crystal  case  theory  remark  result
fluorinated cubic bixbyite In2O3(111) (bridging F: 3.4 nm⁻²)  etch step *InF + *O + HF(g) + HF(g) → *InF-F + *O-H + HF(g) (HF splitting its H-F bond over InF and O, with a second HF as the proton's relay), at a site with one In that starts bonded to O at 2.15, O at 2.16, O at 2.20, O at 2.25, O at 2.27 and F at 2.28 Å, 1.78 nm² cell  RPBE//r2SCAN+rVV10  not checked against measurements  E_rxn (non-interacting products minus non-interacting reactants) -0.47 eV
the reaction AlH(MeCp)* → AlH* + (MeCp)* on Al-terminated D023-ZrAl3(110)  -  rev-vdW-DF2  this method puts whole depositions too far uphill  reaction energy at infinite separation of the adsorbed species 0.24 eV
reaction SiH4* → SiH3* + H* on Si-terminated MnP-type RhSi(011) (axes b < a < c) precovered with 4.4 PF3 per nm²  simulation cell of 1.58 nm² in the surface plane  rev-vdW-DF2  not checked against measurements; an adsorbed state may be short-lived; it may split as it lands  reaction energy at infinite separation of the adsorbed species -0.44 eV
the reaction CH2CH* → C2H2* + H* on Al/Ru-terminated RuAl(110)  -  optB88-vdW//rev-vdW-DF2  not checked against measurements  reaction energy at infinite separation of the adsorbed species -0.71 eV
dissociation of adsorbed CoCl2 into adsorbed CoCl and Cl on the I-covered, Si-terminated CoSi2(111) surface (6.3 I nm⁻²)  simulation cell of 1.12 nm² in the surface plane  r2SCAN+rVV10//rev-vdW-DF2  this method puts whole depositions too far uphill; the layer rearranges into a lower form than its reference; the layer has a lower arrangement that the search missed  reaction energy at infinite separation of the adsorbed species -0.41 eV
the reaction HCOOH* → HCO* + OH* on Ru(0001) precovered with 2.9 PF3 per nm²  1.02 nm² cell  rev-vdW-DF2  not checked against measurements  reaction energy at infinite separation of the adsorbed species -0.40 eV
*CH3C(CH3)OH → *CH3C(CH2)OH + *H over Pt(111)  -  optB88-vdW//rev-vdW-DF2  not checked against measurements  reaction energy at infinite separation of the adsorbed species -0.11 eV
reaction HMe-amd* → Me-amd* + H* on Ni/Si-terminated NiSi(010) (axes b < a < c)  HMe-amd: N,N'-dimethylacetamidine, Me-amd: N,N'-dimethylacetamidinate  RPBE//rev-vdW-DF2  not checked against measurements  reaction energy at infinite separation of the adsorbed species -0.66 eV